The reaction O-H* + O-ZnEt* → (O)2Zn* + C2H6 (later ligand exchange; following O-H* + ZnEt2 → O-ZnEt* + C2H6; the grafted Zn is bonded to one O and one OH of the surface) on hydroxylated rutile SnO2(110), with 4.7 terminal OH and 4.7 bridging OH per nm² (1.29 nm² cell) was studied in r²SCAN+rVV10 (remark: sensitive to the slab's thickness), where its bond distance of the new Zn-O bond in the product state equals 2.15 Å.